Task: estimate the DFT-r2SCAN result for monoclinic Ba2In3Sn (Cm, monoclinic) (remark: metallic, and in good metals electrons carry most of the heat).
Answer: κel at 300 K from the Wiedemann–Franz relation 6.1 W/(m·K), bulk-to-shear modulus ratio 1.82, P-wave velocity VP 3.05 km/s, transverse sound velocity 1.72 km/s, Debye sound velocity vD 1.91 km/s, Debye temperature 177 K and minimum phonon thermal conductivity 0.35 W/(m·K)

Task: estimate the DFT-r2SCAN result for orthorhombic ordered In0.5Ga0.5 (Pmmn, orthorhombic).
Answer: D(EF) 0.40 per eV per atom

Task: estimate the DFT-r2SCAN result for MnNi6In (P4/mmm).
Answer: hyperbolic spectral bandwidth Δ(ħω) 0.00 eV and mean imaginary part of the interband dielectric function from 800 to 2500 nm 35

Task: estimate the DFT-r2SCAN result for YNi9In2 (P4/mbm).
Answer: ⟨V_Bader⟩(Y) 14.5 Å³, ⟨V_Bader⟩(Ni) 12.6 Å³ and ⟨V_Bader⟩(In) 16.3 Å³

Task: estimate the DFT-r2SCAN result for NiPt2 (Immm).
Answer: interband contribution to ε2 at 3 eV 11 and interband contribution to ε2 at 5 eV 5.1

Task: estimate the DFT-r2SCAN result for CdZnTiO4 (Cmcm).
Answer: VB1–VB2 splitting 0.04 eV

Q: What does DFT-r2SCAN give for tetragonal Ba4Mg (I4/mmm, tetragonal)?
A: The barium 5p occupation number per atom is 6.0 and the band center ε_5p − EF of occupied Ba states is -14.77 eV.

Q: What does DFT-r2SCAN give for Sc8InGa2 (Immm)?
A: The plasma frequency ωp is 1.18 eV, the RMS Fermi velocity is 1.46 ×10⁵ m/s, the ρ·λ is 58.1 ×10⁻¹⁶ Ω m², the lowest Drude plasma frequency is 0.89 eV, the largest principal plasma frequency is 1.34 eV and the product of bulk resistivity and mean free path (ρ0λ) along the optimal axis is 46.0 ×10⁻¹⁶ Ω m².

Q: What does DFT-r2SCAN give for orthorhombic CsNiNp2S4 (Cmcm, orthorhombic)?
A: The calculated band-gap energy is 0.00 eV.

Q: What does DFT-r2SCAN give for tetragonal Ru2AlGe (P4/mmm, tetragonal)?
A: The absorption cross section per particle volume (C_abs/V) for a small sphere immersed in water, 400 to 700 nm is 10 μm²/μm³ and the absorption cross section per particle volume (C_abs/V) for a small sphere immersed in water, 700 to 1350 nm is 14 μm²/μm³.

Q: What does r2SCAN+rVV10 give for monoclinic K2Sc2PaSe6 (C2/m, monoclinic)?
A: The electron effective mass along a direction 9° from [100] is 1.0 m0, the effective mass of electrons along the crystallographic b axis is 1.5 m0 and the electron effective mass at 9° from the normal to the ab plane is 1.9 m0.

Q: What does r2SCAN shifted to the HSE06 gap give for rhombohedral SrB2S4 (R-3, rhombohedral)?
A: The no(589 nm) is 2.33 and the n (E ∥ c, λ = 589 nm) is 1.89.

Q: What does r2SCAN+rVV10 give for La6BiAs3Te2 (C2/m)?
A: The tellurium 5s density of states at the Fermi energy per eV per tellurium atom is 0.002 and the tellurium 5p density of states at the Fermi energy per eV per tellurium atom is 0.067.

Q: What does r2SCAN+U give for Cr2AsO6 (P42/mnm)?
A: The oxygen 2p occupation number per atom is 4.9 and the band center ε_2p − EF of occupied O states is -4.01 eV.

Task: estimate the DFT-r2SCAN result for Rh2FeAl (Fm-3m).
Answer: absorption cross section per particle volume (C_abs/V) for a small sphere immersed in water, 400 to 700 nm 9.5 μm²/μm³ and absorption cross section per particle volume (C_abs/V) for a small sphere immersed in water, 700 to 1350 nm 4.4 μm²/μm³

Task: estimate the DFT-r2SCAN result for hexagonal CsGdO2 (P6_3/mmc, hexagonal).
Answer: conduction-band effective mass 0.51 m0